DFT results

Compound	Space group	Case	Method	Remark	Common logarithm of the equilibrium He-to-host atom ratio in solid solution at 100 °C	Common logarithm of the equilibrium He-to-host atom ratio in solid solution at 400 °C	Common logarithm of the equilibrium He-to-host atom ratio in solid solution at 800 °C
MoN	Pnma	interstitial He, under 1 bar of He, if no compound forms	r²SCAN+rVV10 on rescaled r²SCAN geometries	not checked against measurements; the defect's cell may have distorted, which slightly raises its energy	-65.2	-39.3	-27.3